Calculated properties

Mo₂SiSe₄S₂ [#7] | DFT (r2SCAN) | modulus of elasticity in shear: 14 GPa | modulus of elasticity: 35 GPa
KTlLa₄O₄Te₃ [#65] | r2SCAN, with faces that a learned potential relaxed and DFT didn't | energy of formation of a 5 nm nanocrystal based on surface slabs optimised with an ML potential instead of DFT: -2.579 eV/atom
HfGe7O16 [Fmmm] | DFT (r2SCAN) | ε_elec from r2SCAN: 4.15
Nb₃As [#223], O in an interstitial position | DFT (r2SCAN) | ΔM_tot of the cell on adding one O atom: 0.00 μ_B
BeZrN₂ [#156] | DFT (r2SCAN) | mass per unit volume: 5.00 g/cc | ΔE vs. competing phases: 192 meV atom⁻¹ | E_coh per atom: 6.14 eV/atom
FeCo₂Zn(331) surface [#225] | DFT (r2SCAN) | surface formation energy: 2.31 J/m^2
CuVMoS₄ [#14] | DFT (r2SCAN) | mass per unit volume: 4.84 g/cc | ΔE vs. competing phases: 63 meV atom⁻¹ | E_coh per atom: 4.60 eV/atom
Y3Ge8 [Immm] | DFT (r2SCAN) | magnetization M: 0.00 μ_B/atom
WZ aluminium arsenide | HSE06 with spin-orbit coupling where it matters, at 300 K | hole density-of-states effective mass (HSE06): 0.57 m₀
Mg₆Hf₉N₁₆ [#3] | hybrid DFT (HSE06) | computed direct gap Eg^dir: 1.58 eV | mass per unit volume: 9.15 g/cc | ΔE vs. competing phases: 32 meV atom⁻¹
Sn(SeO3)2 [Pa-3] | DFT (r2SCAN) | mass per unit volume: 4.44 g/cc | ΔE vs. competing phases: -46 meV atom⁻¹ | E_coh per atom: 3.93 eV/atom; vs measured: density 4.534 g/cm³ (α, cubic, single crystal, calculated from X-ray cell)
Sr₈Ca₇CuO₁₆ [#69] | r2SCAN0 | magnetization M: 0.03 μ_B/atom
CaMo₆O₁₂ [#87] | hybrid DFT (HSE06) | magnetization M: 0.00 μ_B/atom
BaZrIr₄Al₃ [#123] | DFT (r2SCAN) | mass per unit volume: 10.76 g/cc | ΔE vs. competing phases: 173 meV atom⁻¹ | E_coh per atom: 5.97 eV/atom | density of states at the Fermi energy: 0.43 per eV per atom
Zn16(O2)2(OH)15F13 [P1] | DFT (r2SCAN) | hole self-trapping energy: 1.42 eV | depth of the in-gap state of the self-trapped hole: 2.98 eV
Ti4N3 [I4/mmm], (100) surface | DFT (r2SCAN) | surface formation energy: 1.64 J/m^2
CuHg₂GaS₄(103) surface [#82] | DFT (r2SCAN) | surface formation energy: 0.43 J/m^2
Ta₂MoO₆ [#162] | r2SCAN+U+rVV10 | modulus of elasticity in shear: 94 GPa | modulus of elasticity: 243 GPa
lithiated spinel lithium manganese dioxide | r2SCANh | computed direct gap Eg^dir: 2.79 eV | mass per unit volume: 4.28 g/cc | ΔE vs. competing phases: 13 meV atom⁻¹; vs measured: LiMnO2 (orthorhombic, Pmmn): density 4.2 g/cm³
CsTiTa2W8Si22N44 [Pm] | DFT (r2SCAN) | mass per unit volume: 5.14 g/cc | E_coh per atom: 6.25 eV/atom | density of states at the Fermi energy: 0.071 per eV per atom
YPt₂Al [#194] | DFT (r2SCAN) | mean atomic volume: 18.6 Å³ per atom
TlPO3 [P-421c] | hybrid DFT (HSE06) | magnetization M: 0.00 μ_B/atom
Sr8O [Fm-3m] | DFT (r2SCAN) | mass per unit volume: 2.82 g/cc | E_coh per atom: 2.46 eV/atom | density of states at the Fermi energy: 0.59 per eV per atom
ordered IrGa₀.₇₅Al₀.₂₅(321) surface [#229] | DFT (r2SCAN) | surface formation energy: 1.59 J/m^2